* CaZr2SeO8 (Cmmm, #65): DFT (PBEsol) formation energy per atom -2.41 eV atom⁻¹
* NaY2AgSe4 (P2/m): DFT-LDA (remark: doubtful: it includes the strain energy of another functional's geometry) formation energy per atom -1.42 eV atom⁻¹
* GaGe (Cmc2_1, #36): DFT-LDA formation energy per atom 0.07 eV atom⁻¹
* TaHfInC (P-6m2, #187): PET-MAD-S 1.6 (machine-learned potential) formation energy per atom -0.66 eV atom⁻¹
* Y2CuZn (P4/mmm, #123): optB86b-vdW formation energy per atom -0.32 eV atom⁻¹
* Li2MgH4 (I4/mmm, #139): r2SCAN-L formation energy per atom -0.26 eV atom⁻¹
* RbCaSbCl6 (P312, #149): DFT-LDA (remark: doubtful: it relaxed to a cell whose proportions differ from the given one's by over 8%) formation energy per atom -1.90 eV atom⁻¹
* In2GaAl3Se3S3 (P31m): rVV10 formation energy per atom -0.71 eV atom⁻¹